formula; symmetry; case; method; remark; result; measured
RuNiCuAl2; P3m1; at 3 GPa; DFT (LDA); doubtful: the average over energy may be far from the value at the Fermi level itself, and can even change the other way; density of states within about 0.2 eV of the Fermi level 0.412 states/eV per atom; -
Cu2CoSiTe4; I-42m; -; WC; not the ground state; "density of states within about 0.2 eV of the Fermi level 0.548 states/eV per atom; spin polarisation near the Fermi level -51.31 %; largest spin moment on one atom 1.801 μB"; -
HfTiZr4Si4; P4/m; -1% biaxial strain in the (001) plane; DFT-HSE06; -; "density of states within about 0.2 eV of the Fermi level 0.614 states/eV per atom; energy relative to the unstrained cell 3.616 meV/atom; mean in-plane stress, positive in tension -3.068 GPa"; -
BaCuZn2; Cmcm; -; DFT (LDA); -; density of states within about 0.2 eV of the Fermi level 0.495 states/eV per atom; -
Fe7Ni3; C2/m; -; BEEF-vdW; -; "density of states within about 0.2 eV of the Fermi level 0.999 states/eV per atom; spin polarisation near the Fermi level -36.94 %; largest spin moment on one atom 2.460 μB"; -
TiMo4Al; C2/m; +0.75% uniaxial strain along [001]; DFT-r2SCAN; -; "density of states within about 0.2 eV of the Fermi level 0.771 states/eV per atom; energy relative to the unstrained cell 0.635 meV/atom; uniaxial stress, positive in tension 1.877 GPa"; -
MgLaNi2Ga2; P-3m1; +2.4% biaxial strain in the (0001) plane; DFT-HSE06; -; density of states within about 0.2 eV of the Fermi level 0.436 states/eV per atom; -
Cu3InO6; Cmmm; -; PBEsol+D3(BJ); doubtful: the smearing may have much effect on the result; "density of states within about 0.2 eV of the Fermi level 0.726 states/eV per atom; largest spin moment on one atom 0.000 μB"; -
LaPtInO6; P312; -; DFT-PBEsol; -; density of states within about 0.2 eV of the Fermi level 0.797 states/eV per atom; -
sudovikovite (platinum diselenide); -; +5.4% shear strain between [1-100] and [11-20]; r²SCAN+rVV10; -; "density of states within about 0.2 eV of the Fermi level 0.146 states/eV per atom; energy relative to the unstrained cell 11.74 meV/atom; shear stress 3.249 GPa"; -
Ti5Al; Cmmm; +1.6% biaxial strain in the (001) plane, other dimensions held; v2-sregTM; doubtful: the average over energy may be far from the value at the Fermi level itself, and can even change the other way; density of states within about 0.2 eV of the Fermi level 1.290 states/eV per atom; -
TaVW2; Fm-3m; -; DFT-HSE06; -; "density of states within about 0.2 eV of the Fermi level 0.653 states/eV per atom; mean Fermi velocity 7.144 10⁵ m/s"; -
delta′-Ti2N; I41/amd; +2.25% biaxial strain in the (110) plane, other dimensions held; DFT-PBEsol; -; "density of states within about 0.2 eV of the Fermi level 0.415 states/eV per atom; energy relative to the unstrained cell 15.06 meV/atom; mean in-plane stress, positive in tension 8.522 GPa"; -
YbNiIn2; Cmcm; -1% uniaxial strain along [010]; DFT-PBEsol; -; "density of states within about 0.2 eV of the Fermi level 2.133 states/eV per atom; energy relative to the unstrained cell 0.365 meV/atom; uniaxial stress, positive in tension -0.795 GPa"; -
Na3WO4; I-42m; -; DFT-r2SCAN; -; density of states within about 0.2 eV of the Fermi level 0.455 states/eV per atom; -
MnNi5Ga4; P4/mmm; at 5 GPa; WC; -; "density of states within about 0.2 eV of the Fermi level 0.515 states/eV per atom; spin polarisation near the Fermi level -10.58 %; largest spin moment on one atom 3.551 μB"; -
Y2Ni5Si2; P4/mmm; -; vdW-DF-cx; -; density of states within about 0.2 eV of the Fermi level 0.523 states/eV per atom; -
Al2GaN2As; I4mm; -; rMS-RPBEl; -; density of states within about 0.2 eV of the Fermi level 0.195 states/eV per atom; -
B2 RhHf; -; -; DFT (LDA); -; "density of states within about 0.2 eV of the Fermi level 0.874 states/eV per atom; mean Fermi velocity 5.823 10⁵ m/s"; -
Pd2CdAuZn; Cmcm; -; vdW-DF-C09; -; density of states within about 0.2 eV of the Fermi level 0.276 states/eV per atom; -
TiNi6Si; P4/mmm; -; DFT-PBEsol; -; "density of states within about 0.2 eV of the Fermi level 0.409 states/eV per atom; shear modulus (Hill average) 109.9 GPa; Young's modulus (Hill average) 284.0 GPa; elastic constant C11 327.8 GPa; elastic constant C12 172.5 GPa; elastic constant C13 182.8 GPa"; -
Fe3Sn; P63/mmc; +1% uniaxial strain along [1-100]; DFT-r2SCAN; -; "density of states within about 0.2 eV of the Fermi level 0.531 states/eV per atom; spin polarisation near the Fermi level -30.13 %; largest spin moment on one atom 2.618 μB"; unstrained Fe3Sn (D0_19, P63/mmc): ordered moment = 2.27 μB (for Fe, 77 K)
ZrIr2Au; P4/mmm; -1% uniaxial strain along [001]; DFT-PBEsol; -; "density of states within about 0.2 eV of the Fermi level 0.726 states/eV per atom; mean Fermi velocity 3.528 10⁵ m/s; energy relative to the unstrained cell 1.162 meV/atom; uniaxial stress, positive in tension -2.390 GPa"; -
YbNiIn5; P4/mmm; -; DFT-r2SCAN; -; density of states within about 0.2 eV of the Fermi level 0.344 states/eV per atom; -
FeCo3Pt; P21/m; at 8 GPa; DFT-r2SCAN; -; "density of states within about 0.2 eV of the Fermi level 0.717 states/eV per atom; spin polarisation near the Fermi level -57.07 %; largest spin moment on one atom 3.046 μB"; -
WCo4Al3; I4/mmm; -; DFT-PBEsol; -; "density of states within about 0.2 eV of the Fermi level 0.524 states/eV per atom; spin polarisation near the Fermi level 15.11 %; largest spin moment on one atom 0.724 μB; magnetocrystalline anisotropy (positive for an easy axis) 0.029 meV/atom; magnetocrystalline anisotropy per volume (positive for an easy axis) 0.389 MJ/m³; orbital moment of the most magnetic element 0.035 μB"; -
Sr2WTiO6; C2/m; -0.8% uniaxial strain along [100]; r²SCAN-L; -; density of states within about 0.2 eV of the Fermi level 0.288 states/eV per atom; -
ScInSeTe2; R-3m; -; r²SCAN+D3(BJ); -; density of states within about 0.2 eV of the Fermi level 0.158 states/eV per atom; -
TiAu2; I4/mmm; +1.2% shear strain between [100] and [001]; DFT-r2SCAN; -; "density of states within about 0.2 eV of the Fermi level 0.454 states/eV per atom; mean Fermi velocity 3.376 10⁵ m/s; spin polarisation near the Fermi level 44.78 %; largest spin moment on one atom 0.409 μB; energy relative to the unstrained cell 0.588 meV/atom; shear stress 0.884 GPa"; -
Ta5Nb; P-3m1; +1.5% uniaxial strain along [0001]; WC; -; density of states within about 0.2 eV of the Fermi level 1.334 states/eV per atom; -
CsCl-type RhIn; -; +1% uniaxial strain along [111]; DFT-PBEsol; -; "density of states within about 0.2 eV of the Fermi level 0.611 states/eV per atom; mean Fermi velocity 3.803 10⁵ m/s; energy relative to the unstrained cell 1.066 meV/atom; uniaxial stress, positive in tension 2.124 GPa"; -
TiRe2S4Se2; P3m1; -; vdW-DF3-opt2; -; density of states within about 0.2 eV of the Fermi level 0.593 states/eV per atom; -